We ran PBE on orthorhombic cesium gadolinium cadmium telluride CsGdCdTe3 [#63] and found that its highest magnetic moment on any atom is 6.90 Bohr magnetons, its J_s is 0.00 T and its energy gain of the FM state over the most stable alternative spin configuration is -4 meV per magnetic atom.
We ran r2SCAN on orthorhombic erbium palladium silicide ErPd2Si [#62] and found that its volume per atom is 17.2 Å^3/atom.
We ran PBE on orthorhombic lanthanum cobalt carbide LaCoC2 [#38] and found that its volume per atom is 13.7 Å^3/atom.
When orthorhombic barium rhodium niobium oxide Ba2RhNbO6 [#63] is calculated with r2SCAN, the volume per atom is 13.4 Å^3/atom.